DFT results

* the reaction IrF6* → IrF5* + F* on Si-terminated IrSi(011) (axes b < a < c) precovered with 7.6 Si per nm², 1.57 nm² cell: rev-vdW-DF2 (remark: the surface itself rearranges; further bonds break past the saddle) Ir-F distance in the transition state (breaking bond) 2.44 Å, magnitude of the transition state's imaginary frequency (rigid slab) 165 cm-1, net Bader charge on the adsorbate in the transition state -2.61 e, zero-point correction to the forward barrier -0.03 eV